Calculations on Hf2PdPt (space group P4/mmm) with GGA-PBEsol yield an electronic DOS in a window of about ±0.2 eV centered on the Fermi energy of 0.863 states/eV per atom, an average Fermi velocity of 5.515 10⁵ m/s, an unscreened plasma energy averaged over polarisation directions of 6.448 eV, a bare in-plane plasma frequency ωp,ab of 6.335 eV, a Drude ħω_p (c-axis component) of 6.668 eV and a product of resistivity and electron mean free path, averaged over directions of 6.988 10⁻¹⁶ Ω m². Calculations on N4VW3 (space group P3m1) with HSE yield an electronic DOS in a window of about ±0.2 eV centered on the Fermi energy of 0.460 states/eV per atom, a spin polarization near EF of 35.69 % and a maximum spin magnetic moment on a single atom of 1.091 Bohr magnetons. Calculations on N2NbZr (space group Pmmn) with LDA yield an electronic DOS in a window of about ±0.2 eV centered on the Fermi energy of 0.399 states/eV per atom. With r²SCAN, we obtain for Hf2Sn (space group Cmmm) (+2% equibiaxial strain in (100)) an electronic DOS in a window of about ±0.2 eV centered on the Fermi energy of 0.658 states/eV per atom, an E(ε) − E(0) of 7.166 meV/atom and a ⟨σ∥⟩ (tension positive) of 2.602 GPa.